Calculated properties

A neutral nitrogen vacancy (V$_{N}$) (next to 2 Ga and 4 Sc) in ordered Sc$_{0.75}$Ga$_{0.25}$N [C2/m, monoclinic] (32 atoms per supercell) was studied in r2SCAN meta-GGA, where its mean outward shift of the defect site's first shell of neighbours equals 0.068 Å and its largest shift of a host atom equals 0.097 Å.
a (11-20)-oriented Pt$_2$CuZn surface [R-3m, rhombohedral] (slab thickness = 8.3 Å) was studied in optB88-vdW, where its work function equals 5.00 eV.
A neutral nitrogen vacancy (V$_{N}$) (site 1 of 2) in Y$_3$Zr$_2$N$_4$ [P-3m1, trigonal] (36 atoms per supercell) was studied in DFT (PBEsol), where its density of states within about 0.4 eV of the Fermi level equals 0.440 states/eV per atom.
monoclinic ReW3Se7Te [Pm, monoclinic] was studied in r2SCAN+D3(BJ), where its density of states within about 0.4 eV of the Fermi level equals 0.211 states/eV per atom.
Within DFT-LDA, a zirconium dopant on a titanium site (Zr$_{Ti}$) in TiCoAl [I4mm, tetragonal] (1-in-9 replacement) is found to have a density of states within about 0.4 eV of the Fermi level of 0.965 states/eV per atom.
TiTa$_2$Mo$_6$ [P-31m, trigonal] was studied in r2SCAN meta-GGA, where its density of states within about 0.2 eV of the Fermi level equals 0.666 states/eV per atom.
Within M06-SX, a bromine dopant on a sulfur site (Br$_{S}$) in UPS [P4/nmm, tetragonal] (with 25% bromine) is found to have a net spin moment of the cell of 10.11 μB and a largest spin moment on one atom of 2.646 μB.
ordered Sn$_{0.5}$Ge$_{0.5}$ [P2$_1$, monoclinic] was studied in DFT (PBEsol), where its formation energy equals 0.09 eV/atom.
Within HSE06 hybrid DFT, a manganese dopant on an antimony site (Mn$_{Sb}$) (site 4 of 4) in Sb$_4$Te$_3$ [R-3m, rhombohedral] (with 3.12% manganese) (remark: doubtful: the moment doesn't fit the electron count, so bands are partly filled on this k-mesh) is found to have a theoretical gap between filled and empty levels of 0.000 eV, a net spin moment of the cell of 4.518 μB and a largest spin moment on one atom of 4.472 μB.
Within HSE06 hybrid DFT, a (11-20)-oriented Ta$_3$VN$_4$ surface [P-6m2, hexagonal] (slab thickness = 5.8 Å) is found to have a theoretical band gap of 0.00 eV.
Within HSE06 hybrid DFT, a (100)-oriented Pt$_2$Sn surface [I4/mmm, tetragonal] (slab thickness = 5.9 Å) is found to have a work function of 4.94 eV.
Within M06-HF, CsLiSe [P2$_1$/m, monoclinic] is found to have a theoretical band gap of 7.07 eV.